Task: estimate the r²SCAN result for Zr5Ga4Si in #63.
Answer: modulus of rigidity 79 GPa and modulus of elasticity in tension 196 GPa